| crystal | space group | case | theory | density of states within about 0.2 eV of the Fermi level [states/eV per atom] |
|---|---|---|---|---|
| 1T-TiSe2 | No. 164 | freestanding sheet, 5-layer-thick film | vdW-DF | 0.279 |